| Compound | Symmetry | Functional | Result |
|---|---|---|---|
| L21 MnIr2Si | - | OFR2 | density of states within about 0.2 eV of the Fermi energy 0.340 states/eV per atom; Fermi-surface average of v_F 4.266 10⁵ m/s; spin polarization near E_F 73.80 %; largest single-site spin moment (m_max) 3.687 μB |
| ZrSnS2Se2 | C2/m | DFT-LDA | density of states within about 0.2 eV of the Fermi energy 0.208 states/eV per atom |